DFT (r2SCAN) gives an In atom (bonded to 6 O at 2.09 to 2.22 Å) in amorphous In-Ga oxide (In:Ga = 3:1) (defect-free, quenched sample 7) (remark: such values missed their lab check, which had only other elements; a learned potential made the glass) a ¹¹⁵In NQCC (C_Q) of 159 MHz and a quadrupolar asymmetry of 0.67. DFT (r2SCAN) predicts that the F-H pair (F_{O}–H_{i}) in cubic Y2O3 (charge 0, C1 symmetry, atom: the defect's F, with 4 Y and 3 O as neighbours) has an on-site force constant along the stiffest axis (all other atoms fixed) of 8.15 eV/Å², an on-site force constant along the intermediate principal axis (all other atoms fixed) of 4.71 eV/Å² and an on-site force constant along the softest direction (all other atoms fixed) of 3.31 eV/Å².